transition-state theory on rev-vdW-DF2//r²SCAN+rVV10 predicts that (1-ethyl-1,4-cyclohexadiene)(ethylbenzene)ruthenium adsorbed on alpha-cristobalite SiO$_2$(101) with 4.9 surface Si-H sites/nm² (1.63 nm² cell) (remark: not checked against measurements) has an activation energy for molecular desorption from the Arrhenius equation at 250 °C of 0.49 eV, a log10 of the molecular desorption rate constant in s⁻¹ at 150 °C of 11.9 and a log10 of the molecular desorption rate constant in s⁻¹ at 250 °C of 13.0. r²SCAN+rVV10 gives the reaction O-H* + Si3H8 → O-SiH2(SiH3)* + SiH4 on amorphous HfO$_2$ with 6.7 OH per 100 Å² of surface (1.19 nm² cell) (remark: one patch of a glass that a learned potential made) a length of the Si-O bond created by the reaction, measured in the product of 1.63 Å. transition-state theory on r²SCAN+rVV10 gives the reaction O-H* + HfCl4 → O-HfCl3* + HCl at a full inhibitor layer of 3-hexyne (bound by hexyne + H* → C6H11*; 3.1 per nm²), less one molecule per cell, on TiN(111) with θ(O) = 1 at the next N sites and θ(H) = 1/3 on top of the O (1.62 nm² cell, gas at 10 Pa) (remark: not checked against measurements; with estimated vibrations) an Arrhenius-form activation energy for release of the gaseous product from the surface at 250 °C of 0.34 eV, a log10(A$_{des}$ / s⁻¹) for the gaseous product at 250 °C of 14.4 and a base-10 logarithm of the product desorption rate constant in s⁻¹ at 250 °C of 11.1. transition-state theory on r²SCAN+rVV10 predicts that MoCl5 adsorbed on a full inhibitor layer of 1-octanethiol (bound by OctSH → C8H17S* + ½ H2; 6.1 per nm²) on bare W(110) (1.48 nm² cell) (remark: not checked against measurements; the adsorbed precursor is ionized, so this holds only at about one per cell; with estimated vibrations) has an activation energy for molecular desorption from the Arrhenius equation at 400 °C of 0.78 eV, a log10 of the desorption prefactor of the molecularly adsorbed species in s⁻¹ at 400 °C of 16.8, a log10 of the molecular desorption rate constant in s⁻¹ at 250 °C of 9.3, a log10 of the molecular desorption rate constant in s⁻¹ at 400 °C of 11.0 and a log10 of the molecular desorption rate constant in s⁻¹ at 550 °C of 12.1. transition-state theory on r²SCAN+rVV10 gives the reaction HfCp(NMe2)3 → C11H22HfN3* + H* (by C-H scission; HfCp(NMe2)3 = (cyclopentadienyl)tris(dimethylamido)hafnium) on bare copper(100) (1.01 nm² cell, gas at 10 Pa) (remark: this method missed its lab check on sticking probabilities; crowded by its periodic images) a log k$_b$ (base 10, backward reaction, s⁻¹) at 250 °C of 5.5 and a log10 of the probability of reaction per gas-surface collision at 250 °C of -1.5. r²SCAN+rVV10 gives trimethylaluminium adsorbed on disordered RuO2 layer on Ru(0001), with 3.8 OH per nm² (a model of ruthenium's native oxide) (1.57 nm² cell) (remark: not checked against measurements; a lower, reacted state exists; includes a change of the surface's moments; includes a rearrangement of the surface; one patch of a glass that a learned potential made) an adsorption energy for molecular (undissociated) adsorption, negative if favorable of -2.31 eV. optB88-vdW//r²SCAN+rVV10 predicts that Si(NCO)4 adsorbed on a full inhibitor layer of (dimethylamino)trimethylsilane (bound by SiMe3(NMe2) → SiC5H14N* + ½ H2; 1.9 per nm²) on bare ruthenium(0001) (1.57 nm² cell) (remark: not checked against measurements) has an adsorption energy for molecular (undissociated) adsorption, negative if favorable of -0.65 eV. transition-state theory on rev-vdW-DF2//r²SCAN+rVV10 predicts that the reaction Co(C5H5)* + H2 → CoH(C5H5)* + H* (with that H on an atom that held the fragment) on amorphous Si3N4 with 4.3 NH2 and 4.3 NH per nm², carrying the product of N-H* + CoCp2 → N-Co(C5H5)* + CpH (1.16 nm² cell, gas at 10 Pa) (remark: not checked against measurements; its edge-sharing tetrahedra may be unusually reactive; one patch of a glass that a learned potential made; the precursor's own reaction is doubtful; the reference surface relaxed to a lower form; the slab has a lower form) has a log k$_b$ (base 10, backward reaction, s⁻¹) at 250 °C of 4.9. transition-state theory on HSE06-D3(BJ)//r²SCAN+rVV10 gives the reaction [C6H5FN]* + MoCl5 → Cl* + [C6H5FN]MoCl4 at a full inhibitor layer of FC6H4NH2 (bound by FC6H4NH2 + OH* → C6H5NF* + H2O; 3.6 per nm²) on amorphous Al$_2$O$_3$ with 7.2 OH per 100 Å² of surface (1.11 nm² cell, gas at 10 Pa) (remark: not checked against measurements; from a constrained structure, not a true saddle; in the adsorbed product the ligand only bridges to the surface; one patch of a glass that a learned potential made; the constraint may raise the top; the slab has a lower form; with estimated vibrations) a log k$_b$ (base 10, backward reaction, s⁻¹) at 400 °C of 12.7. transition-state theory on HSE06-D3(BJ)//r²SCAN+rVV10 gives the reaction O-H* + Ru(tmm)(CO)3 → O-Ru(CO)3(tmm·H)* (Ru(tmm)(CO)3 = tricarbonyl(trimethylenemethane)ruthenium) at a full inhibitor layer of (dimethylamino)trimethylsilane (bound by SiMe3(NMe2) + H* → SiC3H9* + C2H7N; 3.4 per nm²), less one molecule per cell, on Si(100)-2×1 fully covered by H–Si–Si–OH dimers with the same orientation along the row (1.18 nm² cell, gas at 10 Pa) (remark: not checked against measurements; the product can fall back, so it assumes a further step that takes 1 s; with estimated vibrations) a log10 of the net rate per site in s⁻¹ at 150 °C, ignoring competing reactions of -17.1, a log10 of the net rate per site in s⁻¹ at 250 °C, ignoring competing reactions of -16.5 and a log10 of the net rate per site in s⁻¹ at 350 °C, ignoring competing reactions of -16.1. r²SCAN+rVV10 gives the reaction C4H9S* → C4H9* + S* at a full inhibitor layer of butanethiol (bound by BuSH → C4H9S* + ½ H2; 5.4 per nm²) on bare Pt(111) (1.67 nm² cell) (remark: this method missed its lab check on layers' densities and losses; the reference surface relaxed to a lower form) a barrier height of 0.74 eV.